At the r2SCAN+rVV10 level, α-quartz SiO2 in P3221 shows a lowest zone-centre optical mode frequency of 136 cm^-1 and a maximum phonon frequency ω_max at Γ (with NAC) of 1240 cm^-1. At the r2SCAN+rVV10 level, monoclinic Mg3(BO3)(OH)2F in No. 11 shows a lowest zone-centre optical mode frequency of 130 cm^-1 and a maximum phonon frequency ω_max at Γ (with NAC) of 3838 cm^-1.